First-principles data

| Compound | Symmetry | Case | Functional | Remark | Heat of formation [eV/atom] |
|---|---|---|---|---|---|
| H6LiRb2Sc | Fm-3m | - | LDA | doubtful: it includes the strain energy of another functional's geometry | -0.40 |
| Al2Mo5Ti | P-4m2 | - | SCAN | - | -0.29 |
| Mo4Nb | I4/m | - | PET-OMat-S (machine-learned potential) | - | -0.06 |
| CuSi | F-43m | - | RPA@r2SCAN | - | 0.80 |
| Y2AuIr | Fm-3m | - | HSE06 | doubtful: it includes the strain energy of another functional's geometry | -0.90 |
| Pd5SnP | P4/mmm | - | vdW-DF3-opt2 | - | -0.52 |
| C10H16N2O3S4 | C2/c | - | PBEsol+D3 | doubtful: it includes the strain energy of another functional's geometry | -0.23 |
| Au3CuMn | C2/c | - | SevenNet-0 (machine-learned potential) | doubtful: it relaxed to a cell whose proportions differ from the given one's by over 8% | -0.06 |
| C2TaZr | C2/m | - | PBEsol | - | -0.83 |
| Sr2MnNbO6 | I4/m | - | LDA | doubtful: it includes the strain energy of another functional's geometry | -3.08 |
| C6NbSi3Ti2 | P3m1 | - | LDA | - | 0.01 |
| Br2I4NbRb2 | C2/m | - | PBEsol | - | -1.23 |
| IrMo4RhTaW | Pmm2 | - | HSE06 | - | -0.09 |
| AlLaPbS4 | P2_1/m | - | PBEsol | - | -1.30 |
| Ag2AlNb3Ru6 | Immm | - | r2SCAN | - | -0.15 |
| ZnSnO2 | Pmmn | - | r2SCAN | - | -1.18 |
| CGe4Si4Sn | I-4m2 | - | WC | doubtful: it includes the strain energy of another functional's geometry | 0.27 |
| O3Sr2Y | P-3m1 | P3m1 ordering, 17% unlike pairs | r2SCAN | - | -2.98 |
| C18H10Cl2O2Se2 | P-1 | - | HSE06+D3(BJ) | doubtful: it includes the strain energy of another functional's geometry | -0.08 |
| AgAu3In2Sn3 | P3m1 | - | vdW-DF2 | doubtful: it includes the strain energy of another functional's geometry | 0.02 |
| CdGa2 | I4/mmm | - | HSE06 | doubtful: it relaxed to a cell whose proportions differ from the given one's by over 8% | 0.07 |
| CdMg4S4Te | I4/m | - | SevenNet-l3i5 (machine-learned potential) | - | -1.09 |
| Zr3GeAs | Cmcm | - | PBEsol | - | -0.83 |
| F3HNa4 | Pm-3m | - | HSE06 | - | -2.17 |
| Ag2Mg4Pd | R-3m | - | HSE06 | - | -0.34 |
| PbS4Zn3 | R3m | - | r2SCAN | - | -0.80 |
| Cu5Nb3Ti2 | P4/mmm | - | PBEsol | - | 0.02 |
| Al5MgMn2 | I4/mmm | - | PBEsol | - | -0.10 |
| Al2CIn | P6_3/mmc | - | PBEsol | - | 0.00 |
| AgSc2Zn | Cmcm | - | r2SCAN | - | -0.35 |
| HfMn2Zn3 | P4/mmm | - | PET-OMat-S (machine-learned potential) | not the ground state | -0.04 |
| AsGaIn2P2 | Cm | - | LAK | doubtful: it includes the strain energy of another functional's geometry | -0.46 |